{"compound": "β-Ga2O3", "space_group": "C2/m", "system": "Cl on O's site next to Mg on Ga's site, charge 0, on the Ga site with 6 O at 1.94 to 2.07 Å and the O site with 3 Ga at 1.84 to 1.94 Å, atom: Ga with 3 O at 1.80 to 1.82 Å and 1 Cl at 2.24 Å, 2.2 Å from the defect", "method": "r2SCAN ΔSCF", "remark": "such values missed their lab check, which had only other elements", "core-level Ga 2p binding-energy shift (relative to the same site in the perfect crystal) [eV]": 0.65, "core-level Ga 2p binding-energy shift (relative to the mean over Ga's sites in the perfect crystal) [eV]": 0.70, "initial-state part of the Ga 2p shift (relative to the same site in the perfect crystal) [eV]": 0.79, "final-state (screening) part of the Ga 2p shift (relative to the same site in the perfect crystal) [eV]": -0.14}